Calculated properties

formula  space group  functional  bulk modulus [GPa]
Sb4Se3S3  P21/m  r2SCAN+rVV10  27
Pr4SbTe3  I4/mmm  r2SCAN+rVV10  62